Computed values

zeta′-Au5Sn, +2.4% uniaxial strain along [0001], other dimensions held
functional: PW91
density of states within about 0.2 eV of the Fermi level: 0.244 states/eV per atom

TaZn2 (space group Fd-3m)
functional: DFT-r2SCAN
density of states within about 0.2 eV of the Fermi level: 0.384 states/eV per atom